DFT results

triclinic Na4O5Te [P-1, no. 2], conduction-band electrons by HSE06 + spin-orbit coupling => thermopower at 600 K for a doping level of 1e+18 cm⁻³ -482 μV K⁻¹, thermopower at 600 K for a doping level of 1e+19 cm⁻³ -287 μV K⁻¹, thermopower at 600 K for a doping level of 1e+20 cm⁻³ -116 μV K⁻¹
monoclinic AlMnO5P [P21/c, no. 14], at 600 K by r2SCAN+U => lattice contribution to the thermal conductivity along a within one grain of size 100 nm 1.9 W m⁻¹ K⁻¹, single-grain lattice thermal conductivity κ_l (b axis, 100 nm grain) 2.2 W m⁻¹ K⁻¹, κ_L ∥ c (within one 100 nm grain) 2.5 W m⁻¹ K⁻¹